Computed values

Within HSE06 ΔSCF on r²SCAN+rVV10 geometries, a C atom (bonded to H and 2 C) of intact adsorbed acetylacetone (enol) on amorphous HfO2 with 6.7 OH per nm² (coverage 0.84 per nm²) (remark: not checked against measurements; one small patch, and a learned potential made the glass) is found to have a C 1s BE shift (ref. C bound to H and 2 C in Hacac vapor) of -0.44 eV.

the aqueous cleavage of the Si-O bond of Si(OH)-O at a corner of the prism Si6O9, on the edge between its two triangles, whose other corners bear H (a cluster model of SiO2) by water (3 further explicit waters, in pure water, associative path) was studied in B3LYP-D4/C-PCM (remark: this method missed its lab check), where its Gibbs free energy increase at 25 °C between the two points that define the ωB97M-V barrier equals 92.2 kJ mol⁻¹.